Computed values

hydrolytic cleavage of the germanium–sulfur bond of the GeS₂ model compound GeH₂(OH)-SGeH₃ by H2O in an aqueous medium, model with 3 extra explicit waters, reacting associatively in pure water by ωB97M-V/SMD//B3LYP-D4 (remark: this method missed its lab check; the change with temperature is unreliable; rough, as its top isn't a saddle) -> maximum Gibbs energy rise from the reactants or any minimum to a later transition state at 80 °C 104.9 kJ mol⁻¹, log10(k_Eyring/s⁻¹) per bond at 80 °C in pure water -2.6, maximum Gibbs energy rise from the reactants or any minimum to a later transition state at 160 °C 119.2 kJ mol⁻¹, log10(k_Eyring/s⁻¹) per bond at 160 °C in pure water -1.4
aqueous cleavage of the Si-O bond of Si(CH(CH3)2)(OH)2-OSiH3 (a cluster model of a low-k film or a silane's monolayer) by water, model with 3 extra explicit waters, reacting associatively in pure water by ωB97M-V/SMD//B3LYP-D4 (remark: this method missed its lab check; the change with temperature is unreliable) -> maximum Gibbs energy rise from the reactants or any minimum to a later transition state at 80 °C 123.5 kJ mol⁻¹, log10(k_Eyring/s⁻¹) per bond at 80 °C in pure water -5.4, maximum Gibbs energy rise from the reactants or any minimum to a later transition state at 160 °C 140.0 kJ mol⁻¹, log10(k_Eyring/s⁻¹) per bond at 160 °C in pure water -3.9
Si–N bond cleavage by aqueous NH₂O⁻ in the silicon nitride cluster model Si(NH₂)₂F-NHSiH₃, 3 additional explicit water molecules, 1 M etchant, associative mechanism by ωB97M-V/SMD//B3LYP-D4 (remark: this method missed its lab check; the change with temperature is unreliable; probably overstates the barrier, as another protonated group would leave first; ωB97M-V's Si-N barriers are far below those from measured etch rates) -> effective activation Gibbs energy at 80 °C (maximum rise above the lowest preceding minimum, reactants and off-path minima included) 59.0 kJ mol⁻¹, common logarithm of the transition-state theory (TST) rate per bond per second in 1 molar etchant at 80 °C 4.1
oxidation of the Si-Si bond in the silicon cluster model SiH₂(SiH₃)-SiH₃ by HOCl in aqueous solution, one-step oxidation pathway at c_etchant = 1 M, model with 3 additional explicit H₂O by ωB97M-V/SMD//B3LYP-D4 (remark: this method missed its lab check; the change with temperature is unreliable) -> maximum Gibbs energy rise from the reactants or any minimum to a later transition state at 80 °C 124.3 kJ mol⁻¹, common logarithm of the transition-state theory (TST) rate per bond per second in 1 molar etchant at 80 °C -5.5
cleavage of the Zn–O bond of the Zn(OH)(H₂O)₂–OGa(OH)₂(H₂O) cluster by HCl in aqueous solution (model of In, Ga, Zn or Sn oxide, e.g. IGZO or ITO), 1 M pre-complexed etchant, +3 explicit H2O, new metal-ligand bond forms first by ωB97M-V/SMD//B3LYP-D4 (remark: this method missed its lab check; the change with temperature is unreliable; the metal has fewer neighbors than in many solids, so may react far more easily than its film; the metal may hold too few waters; ωB97M-V's barriers on metals are below measured ones; forms with a further bridge, which can be much lower, were left out) -> maximum Gibbs energy rise from the reactants or any minimum to a later transition state at 80 °C 19.1 kJ mol⁻¹, decadic logarithm of the Eyring–Polanyi rate per bond in s⁻¹ at 80 °C with the pre-formed etchant complex at 1 mol dm⁻³ 10.0
SiF₂-Si + HO₂⁻ reaction (aqueous Si-Si oxidation, Si(100) modeled as an edge of the H-terminated Si10 cage), 3 additional explicit water molecules, 1 M etchant, stepwise oxidation by ωB97M-V/SMD//B3LYP-D4 (remark: this method missed its lab check; the change with temperature is unreliable; rough, as its top isn't a saddle) -> maximum Gibbs energy rise from the reactants or any minimum to a later transition state at 80 °C 36.3 kJ mol⁻¹, common logarithm of the transition-state theory (TST) rate per bond per second in 1 molar etchant at 80 °C 7.5
the aqueous cleavage of the Si-C bond of Si(OSiH3)3-CH3 (a cluster model of a low-k organosilicate) by H3PO4, 3 further explicit waters, etchant at 1 mol/L, direct path with no adduct by ωB97M-V/SMD//B3LYP-D4 (remark: this method missed its lab check; the change with temperature is unreliable) -> maximum Gibbs energy rise from the reactants or any minimum to a later transition state at 80 °C 206.6 kJ mol⁻¹, common logarithm of the transition-state theory (TST) rate per bond per second in 1 molar etchant at 80 °C -17.7, maximum Gibbs energy rise from the reactants or any minimum to a later transition state at 160 °C 224.7 kJ mol⁻¹, common logarithm of the transition-state theory (TST) rate per bond per second in 1 molar etchant at 160 °C -14.1
oxidation of the germanium model compound Ge(GeH₃)(OH)₂–GeH₃ at its Ge–Ge bond by the ClO⁻ anion in water, 3 additional explicit water molecules, 1 M etchant, stepwise oxidation by ωB97M-V/SMD//B3LYP-D4 (remark: this method missed its lab check; the change with temperature is unreliable; ωB97M-V's barriers for Ge and SiGe are far above those from measured etch rates) -> maximum Gibbs energy rise from the reactants or any minimum to a later transition state at 80 °C 97.5 kJ mol⁻¹, common logarithm of the transition-state theory (TST) rate per bond per second in 1 molar etchant at 80 °C -1.6
water-induced Si–Si backbond rupture in an aqueous medium at a Si(100) site modeled as Si(OH)F-Si on an edge of a Si10 cage with H termination, +3 explicit H2O, pure H2O, direct, no adduct by ωB97M-V/SMD//B3LYP-D4 (remark: this method missed its lab check; the change with temperature is unreliable) -> maximum Gibbs energy rise from the reactants or any minimum to a later transition state at 80 °C 83.2 kJ mol⁻¹, log10(k_Eyring/s⁻¹) per bond at 80 °C in pure water 0.6, maximum Gibbs energy rise from the reactants or any minimum to a later transition state at 160 °C 97.5 kJ mol⁻¹, log10(k_Eyring/s⁻¹) per bond at 160 °C in pure water 1.2
Si–Si bond oxidation in SiH₂(OH)-SiH₂OH (Si cluster model) by aqueous HO₂⁻, 3 additional explicit water molecules, 1 M etchant, stepwise oxidation by ωB97M-V/SMD//B3LYP-D4 (remark: this method missed its lab check; the change with temperature is unreliable) -> maximum Gibbs energy rise from the reactants or any minimum to a later transition state at 80 °C 33.0 kJ mol⁻¹, common logarithm of the transition-state theory (TST) rate per bond per second in 1 molar etchant at 80 °C 8.0
aqueous cleavage of the Si-Si bond of Si(OSiH3)(SiH3)2-SiH3 (a cluster model of silicon under its native oxide) by HF, 3 additional explicit water molecules, 1 M etchant, associative mechanism by ωB97M-V/SMD//B3LYP-D4 (remark: this method missed its lab check; the change with temperature is unreliable) -> maximum Gibbs energy rise from the reactants or any minimum to a later transition state at 80 °C 107.3 kJ mol⁻¹, common logarithm of the transition-state theory (TST) rate per bond per second in 1 molar etchant at 80 °C -3.0
hydrolytic cleavage of the silicon–oxygen bond of the low-k organosilicate model compound Si(CH₃)₂F-OSiH₃ by H₃O⁺ in aqueous acid, 3 additional explicit water molecules, 1 M etchant, associative mechanism by ωB97M-V/SMD//B3LYP-D4 (remark: this method missed its lab check; the change with temperature is unreliable; probably too high, as the hydronium must stay beside the bond) -> maximum Gibbs energy rise from the reactants or any minimum to a later transition state at 80 °C 107.6 kJ mol⁻¹, common logarithm of the transition-state theory (TST) rate per bond per second in 1 molar etchant at 80 °C -3.1, maximum Gibbs energy rise from the reactants or any minimum to a later transition state at 160 °C 123.1 kJ mol⁻¹, common logarithm of the transition-state theory (TST) rate per bond per second in 1 molar etchant at 160 °C -1.9
neutral Si–N hydrolysis of Si(NH₂)₃-NHSiF₃ (Si3N4 cluster model) in water, model with 3 extra explicit waters, reacting associatively in pure water by ωB97M-V/SMD//B3LYP-D4 (remark: this method missed its lab check; the change with temperature is unreliable; probably overstates the barrier, as another protonated group would leave first; ωB97M-V's Si-N barriers are far below those from measured etch rates) -> effective activation Gibbs energy at 80 °C (maximum rise above the lowest preceding minimum, reactants and off-path minima included) 92.4 kJ mol⁻¹, log10(k_Eyring/s⁻¹) per bond at 80 °C in pure water -0.8, effective activation Gibbs energy at 160 °C (maximum rise above the lowest preceding minimum, reactants and off-path minima included) 105.4 kJ mol⁻¹, log10(k_Eyring/s⁻¹) per bond at 160 °C in pure water 0.2
the aqueous cleavage of the Hf-O bond of Hf(OH)3-OTi(OH)3 (a cluster model of doped or mixed HfO2) by HF, 3 further explicit waters, etchant at 1 mol/L, a path on which the metal first binds the new group by ωB97M-V/SMD//B3LYP-D4 (remark: this method missed its lab check; the change with temperature is unreliable; the metal has fewer neighbors than in many solids, so may react far more easily than its film; the metal may hold too few waters; ωB97M-V's barriers on metals are below measured ones; forms with a further bridge, which can be much lower, were left out) -> maximum Gibbs energy rise from the reactants or any minimum to a later transition state at 80 °C 70.9 kJ mol⁻¹, common logarithm of the transition-state theory (TST) rate per bond per second in 1 molar etchant at 80 °C 2.4
aqueous-phase reaction of the OH⁻ anion with the cyclic silicon nitride cluster Si(OH)₂NH(SiH₂NH) that breaks the Si–N bond of Si(OH)₂-NH, 3 additional explicit water molecules, 1 M etchant, associative mechanism by ωB97M-V/SMD//B3LYP-D4 (remark: this method missed its lab check; the change with temperature is unreliable; ωB97M-V's Si-N barriers are far below those from measured etch rates) -> maximum Gibbs energy rise from the reactants or any minimum to a later transition state at 80 °C 52.8 kJ mol⁻¹, common logarithm of the transition-state theory (TST) rate per bond per second in 1 molar etchant at 80 °C 5.1
the aqueous cleavage of the Si-Si bond of SiH3-SiH3 (a cluster model of silicon) by water (helped by NH3), 3 further explicit waters, etchant at 1 mol/L, associative path by ωB97M-V/SMD//B3LYP-D4 (remark: this method missed its lab check; the change with temperature is unreliable) -> maximum Gibbs energy rise from the reactants or any minimum to a later transition state at 80 °C 89.3 kJ mol⁻¹, common logarithm of the transition-state theory (TST) rate per bond per second in 1 molar etchant at 80 °C -0.3